Computed values

According to LC-ωPBE-D3(BJ)/SMD//B3LYP-D4 with no outer waters, the aqueous-phase ligand exchange [Al(C$_3$H$_2$O$_4$)(H$_2$O)$_4$]⁺ + C$_3$H$_2$O$_4$²⁻ → [Al(C$_3$H$_2$O$_4$)$_2$(H$_2$O)$_2$]⁻ + 2 H$_2$O (ligand, in any protonation state: malonate) (remark: the same calculation in ωB97M-V/SMD missed its lab check; the method's mean absolute error on like measurements is 8.8 log units) has a log₁₀ K$_{bind}$ (25 °C) of 20.1.
According to HSE06 hybrid DFT, tantalum substituting for hafnium in ferroelectric orthorhombic hafnium oxide (net spin 2 μB at charge -1 and 1 μB at charge -2) (remark: one charge is never the lowest (negative U); from an extrapolated curve; such barriers missed their lab check, and real ones can be far lower) has a classical electron capture barrier at charge -1 from the configuration coordinate diagram of 0.44 eV, a non-radiative electron-capture barrier by Marcus theory, starting from charge state -1 of 0.20 eV and a Marcus barrier for hole capture in charge state -2 of 1.59 eV.
At the PBE0-D3(BJ)/SMD//B3LYP-D4 level, GeH$_2$(OH)–SGeH$_3$ + H2O (aqueous Ge–S cleavage, GeS$_2$ cluster model) (3 further explicit waters, in pure water, associative path) (remark: this method missed its lab check; no saddle was found, so a constrained structure stands in for it) shows a ΔG(isolated reactants → transition state 2) for cleavage of the Ge–S bond at 25 °C of 90.9 kJ/mol.
At the LC-ωPBE-D3(BJ)/SMD//B3LYP-D4 level, the splitting of the silicon–hydrogen bond of Si(SiH$_3$)(SnH$_3$)(OH)–H (a cluster mimicking SiGeSn) by solvent water (3 further explicit waters, in pure water, direct path with no adduct) (remark: this method missed its lab check) shows a G$_{rel}$ of the reactant complex (RC) at 25 °C, with the infinitely separated reactants set to zero of 12.1 kJ/mol, a ΔG(separated reactants → TS) at 25 °C for Si–H rupture accompanied by Si–O formation and 3 H transfers of 113.2 kJ/mol and a ΔG of the product complex vs. separated reactants (25 °C) of -61.9 kJ/mol.
At the r2SCAN ΔSCF on r2SCAN+rVV10 geometries level, an N atom (bonded to 2 C, and to Si of the surface) of intact adsorbed 1,2,4-triazole on surface of dried amorphous SiO$_2$, with exposed Si atoms under strain and 1.4 free OH per square nanometre (coverage 0.69 per nm²) (remark: its lab check passed, but had no case like this; one small patch, and a learned potential made the glass; the surface is metastable, as it has a lower form) shows a N 1s core ionization energy (relative to the vacuum level of the surface with no adsorbate, calibrated using one experimental peak) of 407.36 eV.
According to rev-vdW-DF2//r2SCAN+rVV10, MoCl5 adsorbed on a full inhibitor layer of hexanethiol (bound by HexSH + OH* → C6H13S* + H2O; 4.5 per nm²), less one molecule per cell, on amorphous Al$_2$O$_3$ with 7.2 OH per 100 Å² of surface (1.11 nm² cell) (remark: not checked against measurements; includes a rearrangement of the surface; one patch of a glass that a learned potential made; the slab has a lower form) has a molecular adsorption energy (negative if bound) of -0.71 eV.
At the r2SCAN+rVV10 level, the reaction H* + H* → H2(g) (recombinative desorption) at two bonded surface atoms (Si-H and C-H) on H-covered 4H-SiC(11-20) (1.07 nm² cell) shows a q$_B$(reacting C, TS) of -2.71 e and a q$_B$(reacting Si, TS) of 2.88 e.
According to r2SCAN+rVV10//rev-vdW-DF2, the reaction COH* → OH* + C* on Si/Ti-terminated C54-TiSi2(131) (axes a < b < c) (remark: the same calculation in rev-vdW-DF2 missed its lab check; the surface itself rearranges) has a reaction barrier measured from the adsorbed reactant of 0.29 eV.